reaction Ru(CH2CHCH2)2(cod)* → Ru(CH2CHCH2)(CH2CCH2)(cod)* + H* on Ru(0001) precovered with 7.5 O per nm², 1.59 nm² cell, cod: 1,5-cyclooctadiene
functional: RPBE//rev-vdW-DF2
remark: any barrier to entering the layer is left out
transition-state energy referenced to the vapour-phase reactant: 1.54 eV

elementary step CH₃CH₂OH(ad) → CH₃CHOH(ad) + H(ad) on acac-modified Rh(111) (ligand density 1.9 nm⁻²), 1.57 nm² cell, acac: acetylacetonate
functional: optB88-vdW//rev-vdW-DF2
remark: the same calculation in rev-vdW-DF2 missed its lab check on clean surfaces' barriers; any barrier to entering the layer is left out
transition-state energy referenced to the vapour-phase reactant: -0.05 eV

dissociation of adsorbed Ir(acac)(CO)₂ into Ir(CO)₂* and acac* on iridium(211) bearing a CO precoverage of 7.7 nm⁻², 1.82 nm² cell, acac: acetylacetonate
functional: optB88-vdW//rev-vdW-DF2
remark: the same calculation in rev-vdW-DF2 missed its lab check on clean surfaces' barriers
transition-state energy referenced to the vapour-phase reactant: -1.76 eV
difference in gas-referenced transition-state energy between the covered and clean surfaces (covered − clean): 2.45 eV

reaction Mo(PhEt)2* → Mo(PhEt)* + PhEt* on Mo(321) precovered with 7.8 H per nm², 1.67 nm² cell, PhEt: ethylbenzene
functional: RPBE//rev-vdW-DF2
remark: any barrier to entering the layer is left out; DFT didn't follow the whole path
transition-state energy referenced to the vapour-phase reactant: -1.29 eV

elementary step MoBr₄* → MoBr₃* + Br* on Si-terminated MoSi₂(112) (tetragonal phase) at an initial Br* coverage of 6.5 nm⁻², surface cell area 1.24 nm²
functional: optB88-vdW//rev-vdW-DF2
remark: the same calculation in rev-vdW-DF2 missed its lab check on clean surfaces' barriers; the layer has a lower arrangement that the search missed; the saddle has no imaginary mode on a rigid slab; the surface itself rearranges; the layer rearranges into a higher form than its reference, and a lower one may exist; getting through the layer probably has a higher barrier
transition-state energy referenced to the vapour-phase reactant: 1.11 eV